DFT results

ZnSiO3 (Pnma) by WC (remark: doubtful: it includes the strain energy of another functional's geometry) → formation energy -2.18 eV/atom; vs experiment: ZnSiO3 (phase not stated): formation enthalpy -1263 kJ/mol (298 K)
Cr2Se2ClI (Pmm2), sheet, 1 layer by MS-B86bl (remark: doubtful: it includes the strain energy of another functional's geometry) → formation energy -0.74 eV/atom